Computed values

La5PS4 (space group I4/mmm) by r2SCAN+rVV10 => bulk modulus 86 GPa